Calculated properties

HSE06 predicts that Y2Pd5SiGe (space group P4mm) has a density of states within about 0.4 eV of the Fermi energy of 0.273 states/eV per atom.
r2SCAN+rVV10+SOC gives neutral antisite copper on the arsenic sublattice (Cu_As) (3-fold site) in Sr₃Cu₂Zn₂As₄ (space group P3̄m1) (33-atom supercell) a density of states within about 0.4 eV of the Fermi energy of 0.190 states/eV per atom.
BEEF-vdW predicts that the (110) facet of Ba₄TeI₄ (space group C2/m) (9.2 Å thick layer) (remark: doubtful: it includes the strain energy of another functional's geometry) has a surface energy σ of 0.34 J/m2.
r2SCAN predicts that the (101) facet of Sc₄ZrNi₅ (space group P4/mmm) (9.2 Å thick layer) has a work function Φ of 3.71 eV.
HSE06+D3(BJ) predicts that nitrogen at the oxygen position (N_O) (site 3 of 3) in V₂O₅ (divanadium pentoxide) (space group P2₁/c) (x_N = 5%) has a calculated gap between the highest occupied and lowest unoccupied levels of 2.408 eV, a total spin magnetic moment of the cell of 1 μB and a largest local spin magnetic moment μ_spin of 0.648 μB.
optB88-vdW gives the (11-20) surface of FeCoNi2 (space group P-3m1) (6.2 Å film) (remark: doubtful: it includes the strain energy of another functional's geometry) a surface energy σ of 2.75 J/m2.
PBEsol predicts that tellurium at the selenium position (Te_Se) (5-fold site) in BaBiSe₃ (space group P1̄) (site fraction 1/18) has a substitution energy of 0.56 eV.
r2SCAN predicts that Ba₂HgIn (space group Immm) has a density of states within about 0.4 eV of the Fermi energy of 0.738 states/eV per atom, an isotropic shear modulus μ (Hill approximation) of 14.37 GPa, an E_Hill of 36.23 GPa, an elastic stiffness coefficient c11 of 46.73 GPa, an elastic stiffness coefficient c12 of 9.80 GPa and an elastic stiffness coefficient c13 of 18.68 GPa.